First-principles data

At the DFT-PBEsol level, diffusion of the pair of substitutional Al and a vacancy on Ti sites along the Σ13 (510)[001] symmetric tilt grain boundary in rock-salt TiN (remark: not checked against measurements) shows a migration energy barrier in the [001] direction of 3.53 eV, a migration energy barrier in the [1$\bar{5}$0] direction of 3.81 eV, a migration barrier along the easiest direction, referenced to bulk of -0.41 eV and a migration barrier in the easiest direction minus the bulk's, plus the segregation energy of -0.92 eV. At the DFT-r2SCAN level, Cu$_\text{i}$ migration in Nb (Im$\bar{3}$m, no. 229) (remark: not checked against measurements; activation energies built on it missed their lab check) shows an activation energy for migration in three dimensions of 0.04 eV.